compound  symmetry  case  method  remark  result
Sc$_{4}$FeCo$_{3}$ intermetallic  I4/mmm  (100) face, slab thickness = 4.3 Å  PBEsol+SOC  -  electronic DOS in a window of about ±0.2 eV centered on the Fermi energy 1.268 states/eV per atom; largest single-site spin moment (m$_{max}$) 2.110 Bohr magnetons; maximum absolute site-resolved orbital moment m$_{orb}$ 0.070 Bohr magnetons
Ti$_{4}$Ru$_{5}$Ge (titanium ruthenium germanide)  P4/mmm  (101) face, slab thickness = 11.9 Å  v2-sregTM  -  electronic DOS in a window of about ±0.2 eV centered on the Fermi energy 0.442 states/eV per atom
ZrPo(10$\bar{1}$0) surface  P6$_{3}$/mmc  slab thickness = 9.8 Å  r²SCAN+SOC  -  electronic DOS in a window of about ±0.2 eV centered on the Fermi energy 0.677 states/eV per atom
ZrCo$_{4}$P$_{2}$ (zirconium cobalt phosphide)  P4$_{2}$/mnm  (001) face, slab thickness = 7.0 Å  HSE06 hybrid DFT  -  electronic DOS in a window of about ±0.2 eV centered on the Fermi energy 0.168 states/eV per atom; spin polarization ratio near the Fermi energy -53.64 %; largest single-site spin moment (m$_{max}$) 1.840 Bohr magnetons
Ti$_{3}$Ru intermetallic  Immm  (100) face, slab thickness = 9.2 Å  GGA-PBEsol  -  electronic DOS in a window of about ±0.2 eV centered on the Fermi energy 1.338 states/eV per atom
LaIrSn$_{3}$ intermetallic  -  film with its surfaces parallel to the (100) planes, ≈10-Å-thick layer, indices in the ordered crystal's lattice basis  r2SCAN meta-GGA  -  electronic DOS in a window of about ±0.2 eV centered on the Fermi energy 0.432 states/eV per atom
Fe$_{6}$Co intermetallic  I4/mmm  (110) face, slab thickness = 9.9 Å  r2SCAN meta-GGA  -  electronic DOS in a window of about ±0.2 eV centered on the Fermi energy 0.761 states/eV per atom; spin polarization ratio near the Fermi energy -62.18 %; largest single-site spin moment (m$_{max}$) 3.039 Bohr magnetons
Ti4Mo3  R-3m  -  r²SCAN+SOC  -  electronic DOS in a window of about ±0.2 eV centered on the Fermi energy 1.505 states/eV per atom
YZn2Ge2  Cmcm  -  r²SCAN+SOC  -  electronic DOS in a window of about ±0.2 eV centered on the Fermi energy 0.281 states/eV per atom
Ti$_{2}$Ta$_{2}$Zn intermetallic  Fmmm  (100) face, slab thickness = 6.9 Å  r²SCAN+SOC  -  electronic DOS in a window of about ±0.2 eV centered on the Fermi energy 1.299 states/eV per atom
LuZn2  Imma  -  r²SCAN+SOC  -  electronic DOS in a window of about ±0.2 eV centered on the Fermi energy 0.454 states/eV per atom
Y$_{3}$Ge$_{2}$ (yttrium germanide)  P4/mbm  (101) face, slab thickness = 3.7 Å  HSE06 hybrid DFT  -  electronic DOS in a window of about ±0.2 eV centered on the Fermi energy 0.758 states/eV per atom
Mg$_{5}$Rh$_{6}$Bi intermetallic  Cmmm  (010) face, slab thickness = 6.6 Å  r²SCAN+SOC  -  electronic DOS in a window of about ±0.2 eV centered on the Fermi energy 0.618 states/eV per atom
Mn$_{2}$RuSn intermetallic  F$\bar{4}$3m  (110) face, slab thickness = 6.4 Å  HSE06 hybrid DFT  -  electronic DOS in a window of about ±0.2 eV centered on the Fermi energy 0.317 states/eV per atom; spin polarization ratio near the Fermi energy 65.15 %; largest single-site spin moment (m$_{max}$) 4.255 Bohr magnetons
YAu$_{3}$ intermetallic  Pmmn  (001) face, slab thickness = 10.2 Å  GGA-PBEsol  -  electronic DOS in a window of about ±0.2 eV centered on the Fermi energy 0.432 states/eV per atom
RuNiCuAl$_{2}$ intermetallic  I4mm  (110) face, slab thickness = 4.2 Å  AM05  -  electronic DOS in a window of about ±0.2 eV centered on the Fermi energy 0.947 states/eV per atom
Ag2Cu3Al  P2/m  (110) surface, 9.4 Å film  r²SCAN+SOC  -  electronic DOS in a window of about ±0.2 eV centered on the Fermi energy 0.322 states/eV per atom
MgMnAu$_{2}$ intermetallic  P4/mmm  (110) face, slab thickness = 11.3 Å  HSE06 hybrid DFT  -  electronic DOS in a window of about ±0.2 eV centered on the Fermi energy 0.294 states/eV per atom; spin polarization ratio near the Fermi energy -10.44 %; largest single-site spin moment (m$_{max}$) 4.549 Bohr magnetons
BaCu$_{2}$Si (barium copper silicide)  P6$_{3}$/mmc  (10$\bar{1}$0) face, slab thickness = 7.2 Å  GGA-PBEsol  doubtful  electronic DOS in a window of about ±0.2 eV centered on the Fermi energy 0.308 states/eV per atom
La$_{2}$CoAg intermetallic  P2$_{1}$/m  (110) face, slab thickness = 10.3 Å  DFT-LDA  -  electronic DOS in a window of about ±0.2 eV centered on the Fermi energy 0.793 states/eV per atom
ZrTa8Nb2  -  (001) film, about 7 Å thick (on the ordered crystal's own axes), with V for the outermost Ta  GGA-PBEsol  -  electronic DOS in a window of about ±0.2 eV centered on the Fermi energy 1.345 states/eV per atom
AgCu$_{2}$Sn$_{4}$ intermetallic  -  film with its surfaces parallel to the (10$\bar{1}$1) planes, ≈7-Å-thick layer, indices in the ordered crystal's lattice basis  optPBE-vdW  -  electronic DOS in a window of about ±0.2 eV centered on the Fermi energy 0.433 states/eV per atom
SrMgPdSi$_{2}$ (strontium magnesium palladium silicide)  I$\bar{4}$m2  (100) face, slab thickness = 6.3 Å  r²SCAN+rVV10  -  electronic DOS in a window of about ±0.2 eV centered on the Fermi energy 0.377 states/eV per atom
rock salt zirconium(III) nitride(001) surface  Fm$\bar{3}$m  slab thickness = 9.1 Å  MVS  -  electronic DOS in a window of about ±0.2 eV centered on the Fermi energy 0.398 states/eV per atom
LaAu2ZnGa  I-4m2  (100) surface, 6.5 Å film  r2SCAN meta-GGA  -  electronic DOS in a window of about ±0.2 eV centered on the Fermi energy 0.624 states/eV per atom
BaMg3La2  P4/mmm  -  GGA-PBEsol  -  electronic DOS in a window of about ±0.2 eV centered on the Fermi energy 0.926 states/eV per atom; Voigt–Reuss–Hill shear modulus 17.53 GPa; VRH-averaged elastic modulus E 43.57 GPa; elastic stiffness constant C$_{11}$ 38.33 GPa; elastic stiffness constant C$_{12}$ 21.76 GPa; elastic stiffness constant C$_{13}$ 23.74 GPa
Sc$_{3}$Ru$_{2}$NiSn$_{3}$ intermetallic  P$\bar{6}$2m  (10$\bar{1}$0) face, slab thickness = 12.8 Å  HSE06 hybrid DFT  -  electronic DOS in a window of about ±0.2 eV centered on the Fermi energy 0.619 states/eV per atom
YPd$_{2}$Ge$_{2}$ (yttrium palladium germanide)  I4/mmm  -  HSE06 hybrid DFT  -  electronic DOS in a window of about ±0.2 eV centered on the Fermi energy 0.395 states/eV per atom
Sc$_{2}$ZrAl$_{5}$ intermetallic  I4/mmm  (100) face, slab thickness = 4.1 Å  r2SCAN meta-GGA  -  electronic DOS in a window of about ±0.2 eV centered on the Fermi energy 0.730 states/eV per atom
NiAl$_{5}$ intermetallic  P$\bar{3}$m1  -  DFT-LDA  -  electronic DOS in a window of about ±0.2 eV centered on the Fermi energy 0.405 states/eV per atom
FeNi2  I4/mmm  -  r²SCAN+rVV10  -  electronic DOS in a window of about ±0.2 eV centered on the Fermi energy 0.626 states/eV per atom; average Fermi velocity 4.708 10⁵ m/s; spin polarization ratio near the Fermi energy -52.01 %; largest single-site spin moment (m$_{max}$) 2.908 Bohr magnetons
ScPt$_{3}$Ga$_{3}$ intermetallic  R$\bar{3}$  (0001) face, slab thickness = 11.7 Å  HSE06 hybrid DFT  -  electronic DOS in a window of about ±0.2 eV centered on the Fermi energy 0.237 states/eV per atom